First-principles data

Q: What does HSE06 hybrid DFT give for a Sn atom occupying a Hf lattice site (SnHf) in hafnium silicate (HfSiO$_{4}$) (I4$_{1}$/amd) (net spin 1 μB at charge -1 and 0 μB at charge -2) (remark: one charge is never the lowest (negative U))?
A: The mass-weighted displacement ΔQ between the charge states (-1/-2) is 2.13 amu^½ Å and the largest displacement of an atom between the charge states (-1/-2) is 0.12 Å.

Q: What does HSE06 hybrid DFT give for interstitial H near the interface of Si$_{3}$N$_{4}$ on the polar faces of Al$_{0.25}$Ga$_{0.75}$N (2.0 Å into the amorphous Si3N4 from interface 2, the N face, (000-1), of Al0.25Ga0.75N against Si3N4, bonded to 1 N at charge +1, bonded to 1 N at charge -1) (remark: one site in one model; a metastable level; includes a wider rearrangement of the stack; the defect moves or rebonds away from this site; the H stays a proton, with its electrons on the stack's own atoms; not converged with the cell's size; this method missed its lab check; includes rebonding)?
A: The mass-weighted displacement ΔQ between the charge states (0/-1) is 12.1 amu^½ Å.